1. bare TiN(100) compared with a-Si3N4 terminated by 4.3 NH2 and 4.3 NH groups per nm², initial uptake of tricarbonyl(1,3-cyclohexadiene)ruthenium with no inhibitor, precursor partial pressure 10 Pa: transition-state theory on r2SCAN+rVV10 (no better than guessing on published processes) (remark: this method missed its lab check on sticking probabilities; first steps on ideal surfaces, not a film's selectivity; one patch of a glass that a learned potential made; the limits are for a further step that takes 1 s or no time; the slab has a lower form; this approach missed its lab check on selectivity; uptake on TiN(100) may be too high) lower limit of log10 of the uptake rate on TiN(100) over that on Si3N4 (250 °C) 11.8, lower limit of log10 of the uptake rate on TiN(100) over that on Si3N4 (350 °C) 9.8, upper limit of log10 of the uptake rate on TiN(100) over that on Si3N4 (250 °C) 13.5, upper limit of log10 of the uptake rate on TiN(100) over that on Si3N4 (350 °C) 11.9